Calculated properties

We ran PBEsol on HSE06 geometries on Mg on Ga's site next to P on N's site in wurtzite GaN (P63mc) (charge 0, spin 1/2, about C3v symmetry, nucleus: Ga with 4 N at 1.94 to 1.95 Å, 4.6 Å from the atom with the most spin, mean of 6 alike) (remark: the isotropic part lacks core polarization) and found that its isotropic hyperfine parameter a(⁶⁹Ga) is -6.02 MHz and its ⁶⁹Ga anisotropic hyperfine parameter b (A∥ = a + 2b) is 0.93 MHz. We ran PBEsol on HSE06 geometries on Ta on Ga's site in β-Ga2O3 (C2/m) (charge +1, spin 1/2, on the Ga site with 6 O at a mean 2.00 Å, about Cs symmetry, nucleus: Ga with 6 O at 1.91 to 2.08 Å, 3.14 Å from the atom with the most spin, mean of 2 alike) (remark: sensitive to the k-mesh; the isotropic part lacks core polarization) and found that its isotropic hyperfine parameter a(⁶⁹Ga) is 495 MHz and its ⁶⁹Ga anisotropic hyperfine parameter b (A∥ = a + 2b) is 2.32 MHz. We ran HSE06 on O on As's site next to Te on As's site in zinc-blende GaAs (F-43m) (charge +1, spin 1/2, about C1 symmetry, nucleus: Ga with 1 O at 1.97 Å, 2 As at 2.44 to 2.48 Å and 1 Te at 2.74 Å, 3.84 Å from the atom with the most spin) (remark: this charge is never the stable one; the isotropic part lacks core polarization) and found that its isotropic hyperfine parameter a(⁶⁹Ga) is 122 MHz and its ⁶⁹Ga anisotropic hyperfine parameter b (A∥ = a + 2b) is 3.67 MHz.